First-principles data

Y6Cu2ZnAg3 (I4mm) by r2SCAN+D3(BJ) (remark: doubtful: the k-mesh, or the interpolation on it, may be too coarse) => mixing enthalpy with respect to P4/mmm Y3CuZn2 and P4/mmm Y3CuAg2 4.034 meV atom⁻¹
Y6Cu2Zn3Ag (I4mm) by r2SCAN+D3(BJ) (remark: doubtful: the k-mesh, or the interpolation on it, may be too coarse) => mixing enthalpy with respect to P4/mmm Y3CuZn2 and P4/mmm Y3CuAg2 1.992 meV atom⁻¹